DFT results

crystal, space group, theory, result
AsPSe3, Ima2, r2SCAN+rVV10, dNN(P–Se) 2.26 Å; dNN(As–Se) 2.42 Å
CaNi3B2, P6422, r²SCAN, dNN(Ni–B) 2.03 Å; dNN(Ca–B) 2.74 Å
MnRhGe, Ima2, r²SCAN, dNN(Rh–Ge) 2.46 Å; dNN(Mn–Ge) 2.60 Å
Ti2InB2, Cmmm, r²SCAN, dNN(B–B) 1.72 Å; dNN(Ti–B) 2.29 Å; dNN(In–B) 2.77 Å
Sr3AlAs3, Pnma, r2SCAN+rVV10, dNN(Al–As) 2.50 Å; dNN(Sr–As) 3.03 Å
Sr2ZnRhO6, I4/m, r²SCAN, dNN(Rh–O) 1.92 Å; dNN(Zn–O) 2.04 Å; dNN(Sr–O) 2.58 Å
Sc2TiNiCu2Al3, Amm2, r²SCAN, dNN(Ni–Al) 2.41 Å; dNN(Cu–Al) 2.57 Å; dNN(Ti–Cu) 2.66 Å; dNN(Sc–Cu) 2.72 Å
GaC3H7S2, P-1, r2SCAN+rVV10, dNN(C–H) 1.09 Å; dNN(C–S) 1.83 Å; dNN(Ga–C) 1.94 Å
Sc3ZnGa3, C2/m, r²SCAN, dNN(Zn–Ga) 2.44 Å; dNN(Ga–Ga) 2.50 Å; dNN(Sc–Ga) 2.82 Å
CsSnSbSe3, P21/m, r2SCAN+rVV10, dNN(Sn–Se) 2.67 Å; dNN(Sb–Se) 2.70 Å; dNN(Cs–Se) 3.61 Å
Pd4In3Sn, Im-3m, r²SCAN, dNN(Pd–In) 2.84 Å; dNN(Pd–Sn) 2.84 Å
TlAgSeCl6, P312, r2SCAN+rVV10, dNN(Se–Cl) 2.43 Å; dNN(Ag–Cl) 2.72 Å; dNN(Tl–Cl) 3.10 Å